Simulation summary

LaFe4Ga8 (I4/mmm, tetragonal) by DFT-r2SCAN -> bulk elastic modulus 99 GPa
Mg2CdSb2 (P3m1, trigonal) by r2SCAN+rVV10 -> formation energy -0.3 eV/atom